First-principles data

| formula | symmetry | system | functional | remark | substitutional energy [eV] |
|---|---|---|---|---|---|
| Rh5Pt7 | C2/m | Pt-site Ir (next to 6 Pt and 6 Rh), 1 of 21 replaced | PET-MAD-S 1.6 (machine-learned potential) | - | 0.18 |
| Pt2CuAl | P4/mmm | Cu-site Ag, 1 of 8 replaced | optB88-vdW | doubtful: it includes the strain energy of another functional's geometry | 0.78 |